When the yttrium gold tin sulfide YAuSnS3 (Pnma, #62) is calculated with r2SCAN, the Au–S nearest-neighbor distance is 2.31 angstrom, the Sn–S nearest-neighbor distance is 2.67 angstrom and the Y–S nearest-neighbor distance is 2.70 angstrom.
When Hf5Co2Pt intermetallic (I4/mcm, #140) is calculated with r2SCAN, the shortest Co–Co distance is 2.48 angstrom, the Hf–Co nearest-neighbor distance is 2.57 angstrom and the Hf–Pt nearest-neighbor distance is 2.83 angstrom.
We ran r2SCAN on Ni6SiTe2 (I4mm) and found that its shortest Ni–Ni distance is 2.41 angstrom, its Ni–Si nearest-neighbor distance is 2.41 angstrom and its Ni–Te nearest-neighbor distance is 2.49 angstrom.
We ran r2SCAN on EuMgPb2 intermetallic (P4/mmm, #123) and found that its Eu–Pb nearest-neighbor distance is 3.37 angstrom and its Mg–Pb nearest-neighbor distance is 3.37 angstrom.
When the potassium thulium scandium selenide K4Tm3ScSe8 (R-3m, #166) is calculated with r2SCAN+rVV10, the Sc–Se nearest-neighbor distance is 2.76 angstrom, the Tm–Se nearest-neighbor distance is 2.82 angstrom and the K–Se nearest-neighbor distance is 3.23 angstrom.
We ran r2SCAN on the lithium radium ruthenium oxide LiRa2RuO6 (Fm-3m, #225) and found that its Ru–O nearest-neighbor distance is 1.89 angstrom, its Li–O nearest-neighbor distance is 2.22 angstrom and its Ra–O nearest-neighbor distance is 2.91 angstrom.
We ran r2SCAN+U on CsK2CeF6 (R3) and found that its Ce–F nearest-neighbor distance is 2.31 angstrom, its K–F nearest-neighbor distance is 2.58 angstrom and its Cs–F nearest-neighbor distance is 2.89 angstrom.
When AgAuZn4 (C2/m) is calculated with r2SCAN, the shortest Zn–Zn distance is 2.66 angstrom, the Ag–Zn nearest-neighbor distance is 2.72 angstrom and the Au–Zn nearest-neighbor distance is 2.72 angstrom.
We ran r2SCAN on the lanthanum titanium fluoride LaTiF7 (P21/c, #14) and found that its Ti–F nearest-neighbor distance is 1.86 angstrom and its La–F nearest-neighbor distance is 2.32 angstrom.
When La4IrPt3 (Pmm2) is calculated with r2SCAN, the La–Ir nearest-neighbor distance is 2.90 angstrom, the shortest Pt–Pt distance is 3.00 angstrom and the La–Pt nearest-neighbor distance is 3.04 angstrom.
We ran r2SCAN on Pt2PdIn (I-4m2) and found that its Pt–In nearest-neighbor distance is 2.81 angstrom, its Pt–Pd nearest-neighbor distance is 2.81 angstrom and its shortest Pt–Pt distance is 2.81 angstrom.
We ran r2SCAN on Sr3Ga5 (Cmcm) and found that its shortest Ga–Ga distance is 2.71 angstrom and its Sr–Ga nearest-neighbor distance is 3.20 angstrom.
We ran r2SCAN on HfIr3Al2 intermetallic (P4/mmm, #123) and found that its Ir–Al nearest-neighbor distance is 2.59 angstrom and its Hf–Ir nearest-neighbor distance is 2.85 angstrom.
When the lanthanum cobalt copper germanide La2CoCuGe4 (Amm2, #38) is calculated with r2SCAN, the Co–Ge nearest-neighbor distance is 2.34 angstrom, the Cu–Ge nearest-neighbor distance is 2.37 angstrom and the La–Ge nearest-neighbor distance is 3.20 angstrom.
When the lanthanum niobium rhodium antimonide LaNbRh2Sb2 (Pmn21, #31) is calculated with r2SCAN, the Nb–Rh nearest-neighbor distance is 2.43 angstrom, the Rh–Sb nearest-neighbor distance is 2.63 angstrom and the La–Rh nearest-neighbor distance is 2.93 angstrom.
We ran r2SCAN on ordered Mg0.5Cd0.5S (Pna21, #33) and found that its Mg–S nearest-neighbor distance is 2.45 angstrom and its Cd–S nearest-neighbor distance is 2.55 angstrom.
We ran r2SCAN+rVV10 on C3H4N8O4 (P-1, #2) and found that its H–N nearest-neighbor distance is 1.02 angstrom, its O–N nearest-neighbor distance is 1.21 angstrom, its C–N nearest-neighbor distance is 1.31 angstrom, its shortest N–N distance is 1.32 angstrom and its shortest C–C distance is 1.48 angstrom.
When CaLa2In3 intermetallic (P-3m1, #164) is calculated with r2SCAN, the La–In nearest-neighbor distance is 3.33 angstrom and the Ca–In nearest-neighbor distance is 3.38 angstrom.
When the magnesium mercury iodide Mg4HgI8 (C2/m, #12) is calculated with r2SCAN+rVV10, the Mg–I nearest-neighbor distance is 2.87 angstrom and the Hg–I nearest-neighbor distance is 4.05 angstrom.
We ran r2SCAN on V6ReOs intermetallic (P4/mmm, #123) and found that its V–Os nearest-neighbor distance is 2.59 angstrom, its V–Re nearest-neighbor distance is 2.59 angstrom and its shortest V–V distance is 2.59 angstrom.
We ran r2SCAN+U on the lithium nickel iron oxide Li3NiFe3O8 (R-3m, #166) and found that its Ni–O nearest-neighbor distance is 1.88 angstrom, its Fe–O nearest-neighbor distance is 2.02 angstrom and its Li–O nearest-neighbor distance is 2.12 angstrom.
We ran r2SCAN on the rubidium potassium titanium oxide RbKTiO3 (P21/m, #11) and found that its Ti–O nearest-neighbor distance is 1.76 angstrom, its K–O nearest-neighbor distance is 2.68 angstrom and its Rb–O nearest-neighbor distance is 2.91 angstrom.
When LiN2H6Cl (C2/c, #15) is calculated with r2SCAN+rVV10, the N–H nearest-neighbor distance is 1.01 angstrom, the Li–N nearest-neighbor distance is 2.06 angstrom and the Li–Cl nearest-neighbor distance is 2.38 angstrom.
When Y3RhCu2 intermetallic (P4/mmm, #123) is calculated with r2SCAN, the Y–Rh nearest-neighbor distance is 2.96 angstrom and the Y–Cu nearest-neighbor distance is 3.00 angstrom.